DFT results

- Ga2Al (space group #123), neutral V_Ga, supercell size: 54 atoms, chemical potential limit: Ga-rich: r2SCAN+SOC (remark: doubtful: it includes the strain energy of another functional's geometry) E_form 0.42 eV